Calculations on the cesium manganese sulfide Cs₂MnS₂ (space group Ibam) with r2SCAN+rVV10 and HSE06 yield a static permittivity of 7.5.
Calculations on MgCrO4 (space group C2/m) with r²SCAN yield a static permittivity of 7.4.
Calculations on C6H12Li2O12S2 (space group P-1) with r2SCAN and r2SCAN+rVV10 yield a static permittivity of 5.0.
With r²SCAN, we obtain for intermetallic ScNbNi₂Sn₂ (space group R3m) a static permittivity of 26.7.
Calculations on barium vanadium trisulfide (BaVS₃) (space group Cc) with r2SCAN and HSE06 yield a static permittivity of 15.7.
With r²SCAN, we obtain for NASICON-type RbHf₂(PO₄)₃ a static permittivity of 8.8.
With r²SCAN, we obtain for P2Te3O11 (space group P21/c) a static permittivity of 15.1.
With r²SCAN, we obtain for RuGe₄P₄ (space group P1) a static permittivity of 18.4.
With r²SCAN, we obtain for Tb(OH)₂Cl (space group P2₁/m) a static permittivity of 9.8.
With r²SCAN, we obtain for Zn₂(BO₃)(OH) (space group P2₁) a static permittivity of 5.5.
With r2SCAN and r2SCAN+rVV10, we obtain for BaAg2SiSe3S (space group P1) a static permittivity of 11.6.
Calculations on the calcium aluminum ruthenium oxide Ca₂AlRuO₆ (space group C2/m) with r2SCAN and HSE06 yield a static permittivity of 22.3.